Computed values

formula, symmetry, case, theory, result, experimental value
Te2Se, R3m, at a pressure of 1 GPa, PET-MAD-S 1.6+D3(BJ) (machine-learned potential), cell volume per atom 29.7 Å³/atom, -
CrPt4, P-1, -1.2% biaxial strain in the (100) plane, MGGAC, density of states within about 0.4 eV of the Fermi energy 1.067 states/eV per atom; maximum site-projected spin moment 3.172 μB, -
Al6TeSe2S3, P3m1, on the lattice of Ga6TeSe2S3, r²SCAN+D3(BJ), median of the energy distribution of optical transitions 5.678 eV, -
Cr3Ga, Pm-3n, -, r2SCAN meta-GGA, "ρ 7.991 g/cm³; mean nearest-neighbour distance 2.339 Å; lattice parameter along the a axis 4.544 Å; ⟨dNN⟩ (Ga site, 12-fold coordination) 2.540 Å", a = 4.645 Å (Cr3Si type)